DFT results

GaIBr (P1) | r²SCAN+rVV10 | occupied Br 4p band centre relative to the VBM: -2.30 eV
SrSn4Te5 (Immm) | r²SCAN+rVV10 | occupied Te 5p band centre relative to the VBM: -2.79 eV
Rb₂Au₂PaTe₄ (C2/m, monoclinic) | r²SCAN+rVV10 | occupied Pa 5f band centre relative to the VBM: -0.80 eV | Te 5s electron count per atom (filled states): 1.8 | occupied Te 5s band centre relative to the VBM: -11.37 eV | Te 5p electron count per atom (filled states): 4.6 | occupied Te 5p band centre relative to the VBM: -2.69 eV
Cs₅TlBr₆ (C2/m, monoclinic) | r²SCAN+rVV10 | occupied Br 4p band centre relative to the VBM: -0.87 eV
RbTlS4 (P1) | r²SCAN+rVV10 | occupied S 3p band centre relative to the VBM: -3.10 eV
ThRu₄As₁₂ (Im3̄, cubic) | DFT (r2SCAN) | occupied As 4s band centre relative to the VBM: -11.41 eV | As 4p electron count per atom (filled states): 3.3 | occupied As 4p band centre relative to the VBM: -3.88 eV
PdGa₂I₄Br₂Cl₂ (C2/m, monoclinic) | r²SCAN+rVV10 | occupied I 5p band centre relative to the VBM: -2.00 eV | Br 4p electron count per atom (filled states): 5.3 | occupied Br 4p band centre relative to the VBM: -1.80 eV | Cl 3p electron count per atom (filled states): 5.4 | occupied Cl 3p band centre relative to the VBM: -2.21 eV
SbSeBr (Pnma) | r²SCAN+rVV10 | occupied Br 4p band centre relative to the VBM: -2.13 eV
AgNpBr5 (C2/c) | r²SCAN+U | occupied Br 4p band centre relative to the VBM: -1.78 eV
LiTl₂HgBr₅ (Cmc2₁, orthorhombic) | r²SCAN+rVV10 | occupied Br 4p band centre relative to the VBM: -1.99 eV
CsCdNpSe₃ (Cmcm, orthorhombic) | r²SCAN+rVV10 | occupied Np 5f band centre relative to the VBM: -0.70 eV | Se 4p electron count per atom (filled states): 4.8 | occupied Se 4p band centre relative to the VBM: -2.95 eV
RbTlPb2I6 (R3) | r²SCAN+rVV10 | occupied Pb 6s band centre relative to the VBM: -7.18 eV | Pb 6p electron count per atom (filled states): 1.6 | I 5p electron count per atom (filled states): 5.4 | occupied I 5p band centre relative to the VBM: -1.58 eV
Rb₃Ba₂UTe₆ (C2/m, monoclinic) | r²SCAN+rVV10 | occupied U 5f band centre relative to the VBM: -0.53 eV | Te 5s electron count per atom (filled states): 1.8 | occupied Te 5s band centre relative to the VBM: -9.41 eV | Te 5p electron count per atom (filled states): 4.9 | occupied Te 5p band centre relative to the VBM: -1.03 eV
Rb3USb3Se8 (R-3m) | r²SCAN+rVV10 | occupied Sb 5s band centre relative to the VBM: -8.29 eV | Sb 5p electron count per atom (filled states): 2.3 | Se 4p electron count per atom (filled states): 4.7 | occupied Se 4p band centre relative to the VBM: -2.50 eV
K₂CeCu₂Se₄ (C2/m, monoclinic) | r²SCAN+rVV10 | occupied Cu 3d band centre relative to the VBM: -2.08 eV | Se 4p electron count per atom (filled states): 4.8 | occupied Se 4p band centre relative to the VBM: -2.88 eV
K₃AgNp₂Se₆ (C2/m, monoclinic) | r²SCAN+rVV10 | occupied Np 5f band centre relative to the VBM: -0.99 eV | Se 4p electron count per atom (filled states): 4.7 | occupied Se 4p band centre relative to the VBM: -1.96 eV
Li₂AgNpCl₈ (P1̄, triclinic) | r²SCAN+U | occupied Cl 3p band centre relative to the VBM: -2.00 eV
InV₄Se₈ (F4̄3m, cubic) | DFT (r2SCAN) | occupied Se 4p band centre relative to the VBM: -3.10 eV
ScPSe3S (P-1) | r²SCAN+rVV10 | occupied S 3p band centre relative to the VBM: -2.47 eV
Tl₂TiI₂Br₄ (I4/mmm, tetragonal) | r²SCAN+rVV10 | occupied I 5p band centre relative to the VBM: -1.58 eV | Br 4p electron count per atom (filled states): 5.3 | occupied Br 4p band centre relative to the VBM: -2.16 eV
CsBePaSe4 (P21/m) | r²SCAN+rVV10 | occupied Se 4p band centre relative to the VBM: -2.37 eV
KBiSnBr₆ (P4₂nm, tetragonal) | r²SCAN+rVV10 | occupied Sn 5s band centre relative to the VBM: -5.12 eV | Sn 5p electron count per atom (filled states): 1.4 | Br 4p electron count per atom (filled states): 5.4 | occupied Br 4p band centre relative to the VBM: -2.21 eV
Cs2UBr5Cl (I4mm) | r²SCAN+U | occupied Br 4p band centre relative to the VBM: -1.92 eV | Cl 3p electron count per atom (filled states): 5.4 | occupied Cl 3p band centre relative to the VBM: -2.61 eV
LiTlCdBr4 (P21/m) | r²SCAN+rVV10 | occupied Br 4p band centre relative to the VBM: -1.40 eV
CaAcAsTe (R3m, rhombohedral) | r²SCAN+rVV10 | occupied As 4p band centre relative to the VBM: -0.92 eV | Te 5s electron count per atom (filled states): 1.7 | occupied Te 5s band centre relative to the VBM: -10.30 eV | Te 5p electron count per atom (filled states): 4.9 | occupied Te 5p band centre relative to the VBM: -1.95 eV
In8Te12S3 (C2/c) | r²SCAN+rVV10 | occupied Te 5p band centre relative to the VBM: -2.30 eV | S 3p electron count per atom (filled states): 4.7 | occupied S 3p band centre relative to the VBM: -2.68 eV
Tl₂BaI₄ (Cmmm, orthorhombic) | r²SCAN+rVV10 | occupied I 5p band centre relative to the VBM: -1.81 eV
Fr₂CuAsCl₆ (Fm3̄m, cubic) | r²SCAN+rVV10 | occupied Cl 3p band centre relative to the VBM: -3.47 eV
Cs₂TlAsBr₆ (Fm3̄m, cubic) | r²SCAN+rVV10 | occupied As 4s band centre relative to the VBM: -10.82 eV | As 4p electron count per atom (filled states): 2.4 | Br 4p electron count per atom (filled states): 5.4 | occupied Br 4p band centre relative to the VBM: -3.08 eV
Rb₃PaGe₂Te₆ (C2/m, monoclinic) | r²SCAN+rVV10 | occupied Ge 4s band centre relative to the VBM: -6.56 eV | Ge 4p electron count per atom (filled states): 2.0 | Te 5s electron count per atom (filled states): 1.7 | occupied Te 5s band centre relative to the VBM: -10.24 eV | Te 5p electron count per atom (filled states): 4.5 | occupied Te 5p band centre relative to the VBM: -1.65 eV
RbLiPbS₂ (C2/m, monoclinic) | r²SCAN+rVV10 | occupied S 3p band centre relative to the VBM: -1.53 eV
AuGaS₂ (Pc, monoclinic) | DFT (r2SCAN) | occupied S 3p band centre relative to the VBM: -3.68 eV